Simulation summary

We ran PET-OMat-S (machine-learned potential) on a substitutional tellurium impurity at the phosphorus site (TeP) in ordered AlP₀.₅As₀.₅ (P3m1, trigonal) (under +1.2% of biaxial strain in the (0001) plane, 1 in 9) and found that its substitution energy is 0.8 eV.
We ran r²SCAN on double perovskite Ba₂ScTaO₆ (Fm3̄m, cubic) and found that its ΔHf is -3.5 eV per atom.
When a substitutional aluminum impurity at the silicon site (AlSi) in ordered Sn₀.₅Si₀.₅C (R3m, rhombohedral) (1 in 7) is calculated with PBE, the lattice parameter a is 3.351 Å, the lattice parameter c is 16.61 Å, the mean distance between the dopant and its 4 nearest neighbours is 2.085 Å and the volume change per atom is 0.801 %.
We ran PBEsol on a nanosheet of GeCrTe₃ and found that its largest local spin magnetic moment μ_spin is 2.988 Bohr magnetons.
When Pd₂Pt₂SiGe₃ (I4mm, tetragonal) is calculated with PW91, the theoretical energy band gap is 0.0 eV.
When the (10-10) surface of Sc2VN3 (P-3m1) (10.7 Å film) is calculated with PET-MAD-S 1.6 (machine-learned potential), the E_surf is 2.7 J/m².
We ran r²SCAN on a nanosheet of vanadium(IV) sulfide (remark: doubtful) and found that its ionization potential is 6.2 eV.
We ran r²SCAN on dipotassium hexachlorotungstate (Fm3̄m, cubic) (remark: doubtful) and found that its density of states within about 0.4 eV of the Fermi energy is 0.779 states/eV per atom.
We ran LDA on Cs₂SnBr₃Cl₃ (Fmm2, orthorhombic) and found that its frequency of the highest optical mode at Γ in the computed cell is 281.5 cm^-1 and its mixing energy relative to Cs₂SnCl₆ and Cs₂SnBr₆ in the Fm3̄m structure is 6.439 meV per atom.
When the neutral iron vacancy (VFe) (site 3 of 3) in Ba₃TiFe₂O₉ (P3̄m1, trigonal) (30-atom cell, from the pure elements) is calculated with PBEsol, the E_f is 4.2 eV.
When the (100) ordered Ga₀.₅Al₀.₅ surface (Aem2, orthorhombic) (13.7 Å film) is calculated with r2SCAN+D3(BJ), the work function Φ is 4.3 eV.
When Ti2AlC MAX phase (P63/mmc) is calculated with LDA, the density of states within about 0.4 eV of the Fermi energy is 0.393 states/eV per atom.